First-principles data

Within OFR2, Ru2NbTa3 (P1, no. 1) (remark: doubtful: it includes the strain energy of another functional's geometry) is found to have an E − E(Amm2 ordering) of -1.366 meV/atom.